Simulation summary

Q: What does TASK give for V_Ga decorated with H near the a-Al2O3/a-InGa3Zn2O8 interface (2.2 Å from interface 1 on the amorphous InGa3Zn2O8 side) (remark: one site in one model; shallow levels aren't counted; the defect moves or rebonds away from this site)?
A: The energetically favored charge state with the Fermi level at the top of the valence band of amorphous InGa3Zn2O8 is 2 e and the stable charge q with the Fermi energy at the amorphous InGa3Zn2O8 conduction-band edge is -2 e.